First-principles data

Calculations on the reaction O-H* + Ru(EtCp)2 → O-Ru(EtCp)* + EtCpH (Ru(EtCp)2 = bis(ethylcyclopentadienyl)ruthenium) at a full inhibitor layer of butylphosphonic acid (bound by BuPO3H2 + OH* → PC4H10O3* + H2O; 3.4 per nm²) on amorphous SiO2 with 4.1 OH per 100 Å² of surface (surface cell area 1.45 nm², p = 10 Pa) with transition-state theory on rev-vdW-DF2//r2SCAN+rVV10 (remark: not checked against measurements; from a constrained structure, not a true saddle; one patch of a glass that a learned potential made; the slab has a lower form; with estimated vibrations) yield a log10 of the first-order rate constant for reaction of the adsorbed species, in s⁻¹, at 250 °C of -64.3. With transition-state theory on HSE06-D3(BJ)//r2SCAN+rVV10, we obtain for the reaction Mo(CO)6 → Mo(CO)5* + CO at a full inhibitor layer of HCOOH (bound by HCOOH + NH2* → CHO2* + NH3; 4.3 per nm²), less one molecule per cell, on a-Si3N4 with 4.3 NH2/nm² and 4.3 NH/nm² (surface cell area 1.16 nm², p = 10 Pa) (remark: not checked against measurements; its edge-sharing tetrahedra may be unusually reactive; one patch of a glass that a learned potential made; the slab has a lower form; with estimated vibrations) a log10 of the first-order rate constant for reaction of the adsorbed species, in s⁻¹, at 250 °C of 0.1.